Simulation summary

When selenium at the nitrogen position (Se_N) (3-fold site) in orthorhombic CaN₆ (Fddd) (doped with 2.08% selenium) is calculated with r2SCAN, the net spin moment of the cell is 1 μB and the largest spin moment on one atom is 0.194 μB.

We ran LDA on the neutral bismuth vacancy (V_Bi) in a sheet of CaBi₂S₄ (simulation box of 28 atoms) and found that its net spin moment of the cell is 1 μB and its largest spin moment on one atom is 0.417 μB.